Computed values

Formula; Space group; Theory; Result; experiment
rhombohedral thorium(IV) nitride; No. 166; revTPSS; E_f -1.63 eV atom⁻¹; formation enthalpy = -309 kcal/mol (298 K)
orthorhombic cesium hydroxide; No. 36; LAK; "unit-cell parameter a 4.367 Å; b lattice parameter 11.531 Å; c-axis lattice parameter 4.511 Å"; -